gallium nitride, Ca dopant on a Ga site next to a B dopant on a Ga site, defect charge 0, Cs point symmetry by PBEsol at r2SCAN's lattice → shortest B–N bond length at the defect 1.455 Å